Calculated properties

RbSm2CuS4 (space group Cmcm) was studied in r²SCAN, where its bulk modulus B0 equals 55 GPa. orthorhombic BaAg₅Al₇ (space group Imm2) was studied in r²SCAN, where its bulk modulus B0 equals 79 GPa. Within r²SCAN, orthorhombic dicopper tin trisulfide (space group Imm2) is found to have a bulk modulus B0 of 74 GPa. tetragonal YHfRh₂ (space group P4/mmm) was studied in r²SCAN, where its bulk modulus B0 equals 144 GPa. Within r²SCAN, ScNiRhCu (space group Pmmm) is found to have a bulk modulus B0 of 163 GPa. orthorhombic Y₃RhPt₂InSn₂ (space group Amm2) was studied in r²SCAN, where its bulk modulus B0 equals 115 GPa. hexagonal BaRh₂Al₉ (space group P6/mmm) was studied in r²SCAN, where its bulk modulus B0 equals 89 GPa. tetragonal HfTa₃Mo₄ (space group P4/mmm) was studied in r²SCAN, where its bulk modulus B0 equals 218 GPa. rhombohedral LaHfAs₂ (space group R3̄m) was studied in r²SCAN, where its bulk modulus B0 equals 98 GPa. Within r²SCAN, orthorhombic SmRu₂B₂ (space group Fddd) is found to have a bulk modulus B0 of 188 GPa. monoclinic Rh₃Sn₄ (space group C2/m) was studied in r²SCAN, where its bulk modulus B0 equals 120 GPa. Within r²SCAN, orthorhombic CuAuIn₂S₄ (space group Fmm2) is found to have a bulk modulus B0 of 54 GPa. Within r²SCAN, Rh3Ga (space group I4/mmm) is found to have a bulk modulus B0 of 241 GPa. Within r²SCAN, TiTaMoAl (space group P4mm) is found to have a bulk modulus B0 of 168 GPa. trigonal Hf₂CuZn₆ (space group P3̄m1) was studied in r²SCAN, where its bulk modulus B0 equals 117 GPa. Within r²SCAN, tetragonal Mg₄PtAg₃ (space group P4/mmm) is found to have a bulk modulus B0 of 83 GPa. Within r2SCAN+rVV10, antifluorite dipotassium monosulfide is found to have a bulk modulus B0 of 21 GPa. hexagonal Ti₅Ge₃O (space group P6₃/mcm) was studied in r²SCAN, where its bulk modulus B0 equals 163 GPa. triclinic Ag₂AsSe₅ (space group P1) was studied in r2SCAN+rVV10, where its bulk modulus B0 equals 22 GPa. Within r²SCAN, Cr2Rh2C (space group R-3m) is found to have a bulk modulus B0 of 234 GPa. Aurivillius-phase lead bismuth niobate (space group Cmc2₁) was studied in r²SCAN, where its bulk modulus B0 equals 66 GPa. tetragonal SrZn₂Si₂ (space group I4/mmm) was studied in r²SCAN, where its bulk modulus B0 equals 72 GPa. Within r²SCAN, tetragonal Ti₅CrGa₂ (space group P4̄m2) is found to have a bulk modulus B0 of 115 GPa. CoTi4S8 (space group C2/m) was studied in r²SCAN, where its bulk modulus B0 equals 64 GPa.